Simulation summary

Compound, Space group, System, Method, Remark, Result
monoclinic RbK₂CrF₈, #10, -, r2SCAN+U, -, net magnetization 0.2 μB per atom
zinc-blende CdS, F-43m, "F on S's site, in the growth that favours it most", r2SCAN with HSE06 band edges, further charges may be stable, formation energy in the -1 charge state with the Fermi level at the valence band maximum 3.58 eV
tetragonal NiPd₃Au₄, #139, -, r2SCAN, -, V_zz(Ni) -15.9 ×10²¹ V/m²; asymmetry parameter of the electric field gradient at Ni 0.04; magnitude of the Ni quadrupole coupling constant 62.4 MHz; position of the highest-frequency peak in the nickel NQR spectrum 31.2 MHz; V_zz(Au) -4.34 ×10²¹ V/m²; asymmetry parameter of the electric field gradient at Au 0.66
orthorhombic BaTiO₃ (100) on orthorhombic BiCuS₂ (001), -, -, r2SCAN+rVV10 with HSE06 band edges, this method missed its lab check, valence band step from BiCuS₂ to BaTiO₃ -0.19 eV
monoclinic PtAuSbO₆, #15, -, r2SCAN shifted to the HSE06 gap, -, "n(589 nm) at 11° from the a axis 2.78; refractive index at 589 nm for light polarized along b 3.59; n (λ = 589 nm, E at 24° to c) 3.83"
Ni2RhPt3, Cmmm, -, r2SCAN+SOC, -, MAE density 3.79 MJ/m³; magnetocrystalline anisotropy (MCA) 0.65 meV per magnetic atom; anisotropy field 16 T; dimensionless magnetic hardness (κ) 3.72; theoretical maximum energy product 68 kJ/m³
orthorhombic WFeB₂, #38, -, r2SCAN+SOC, -, m_orb(W) for M ∥ a -0.008 μ_B
MnNi2Au, P4/mmm, 197Au Mössbauer spectrum, r2SCAN, -, quadrupole splitting ΔE_Q of Au 0.15 mm/s; V_zz(Au) 1.39 ×10²¹ V/m²; asymmetry parameter of the electric field gradient at Au 0.00
CaLaO(BO3), Pnma, at 300 K, r2SCAN, -, median mean free path (MFP) of heat-conducting phonons 9.3 nm; median lifetime of heat-carrying phonons 3.1 ps
GaVF6, R-3, -, r2SCAN+SOC, -, MAE density -0.24 MJ/m³; magnetocrystalline anisotropy (MCA) -0.14 meV per magnetic atom
tetragonal HfTaCo₂Ir₂Zn₂, #115, -, r2SCAN, -, V_zz(Ir) -1.49 ×10²¹ V/m²; asymmetry parameter of the electric field gradient at Ir 0.47; magnitude of the Ir quadrupole coupling constant 29.4 MHz; position of the highest-frequency peak in the iridium NQR spectrum 15.2 MHz
rhombohedral Sc₃Pt₂, #148, -, r2SCAN, -, V_zz(Pt) -27.7 ×10²¹ V/m²; asymmetry parameter of the electric field gradient at Pt 0.17